## MgZnO2 (R-3m), -1.6% biaxial strain in the (0001) plane
revPBE results
strain energy per atom: 5.509 meV atom⁻¹
average in-plane stress (tensile positive): -5.542 GPa

## monoclinic Al3GaMg2O8 (C2/m, no. 12), (100) biaxial strain, ε_∥ = -2.4%, ε_⊥ = 0
PBE results
strain energy per atom: 16.40 meV atom⁻¹
average in-plane stress (tensile positive): -11.35 GPa

## tetragonal Ag2Cu4Ni (I4mm, no. 107), biaxial ε_∥ = -4.5%, (001) plane
PET-OMat-S (machine-learned potential) results
strain energy per atom: 5.428 meV atom⁻¹
average in-plane stress (tensile positive): -1.855 GPa

## Fe4Co3Ni (P4/mmm), +2.25% shear strain between [100] and [001]
PET-OMat-S (machine-learned potential) results
strain energy per atom: 2.001 meV atom⁻¹
τ: 2.494 GPa

## tetragonal BaSn2Zn2 (P4/nmm, no. 129), biaxial ε_∥ = -1%, (001) plane
PET-OMat-S (machine-learned potential) results
strain energy per atom: 0.808 meV atom⁻¹
average in-plane stress (tensile positive): -0.491 GPa

## hexagonal BrCu2N2Nb (P-6m2, no. 187), (10-10) biaxial strain, ε_∥ = +4.5%, ε_⊥ = 0
PET-MAD-S 1.6 (machine-learned potential) results
strain energy per atom: 48.46 meV atom⁻¹
average in-plane stress (tensile positive): 11.88 GPa

## AuPb4 (Ccce), +3.6% shear strain between [100] and [001]
EAM (force field) results
strain energy per atom: 1.113 meV atom⁻¹
τ: 0.337 GPa

## monoclinic GeNi2SiTi2 (P21/m, no. 11), biaxial ε_∥ = -0.5%, (010) plane
r²SCAN results
strain energy per atom: 0.649 meV atom⁻¹
average in-plane stress (tensile positive): -1.459 GPa

## rhombohedral HgSSeZn (R3m, no. 160), +2% [0001] uniaxial strain
CHGNet 0.3.0 (machine-learned potential) results
strain energy per atom: 0.895 meV atom⁻¹
uniaxial stress σ (positive in tension): 0.537 GPa

## cubic Ba2O6PbSn (Fm-3m, no. 225), biaxial ε_∥ = +1.6%, (110) plane
CHGNet 0.3.0 (machine-learned potential) results
strain energy per atom: 4.253 meV atom⁻¹
average in-plane stress (tensile positive): 2.643 GPa

## rhombohedral Ga4SSe2Te (R3m, no. 160), biaxial ε_∥ = +2.4%, (0001) plane
CHGNet 0.3.0+D3(BJ) (machine-learned potential) results
strain energy per atom: 3.710 meV atom⁻¹
average in-plane stress (tensile positive): 1.206 GPa

## ZrTi3Si4 (Pm), -3% uniaxial strain along [010]
MACE-MPA-0 (machine-learned potential) results
strain energy per atom: 8.749 meV atom⁻¹
uniaxial stress σ (positive in tension): -5.768 GPa